wurtzite Zn0.67Mg0.33O(0001) capacitor with Hf(0001) electrodes under short-circuit boundary conditions, 8 cation planes thick, ordered alloy with zigzag chains of the rarer cation, hcp Hf strained to fit the film, single domain, at the interface that the polarization points toward | r2SCAN+rVV10 (remark: not checked against measurements; an interface reacted; the film reconstructed here) | number of contacts from film Mg to electrode Hf, normalized by interface area: 11.0 per nm² | length of the shortest contact between magnesium in the film and hafnium in the electrode: 3.40 Å | mean contact distance d(Mg_film–Hf_electrode): 3.42 Å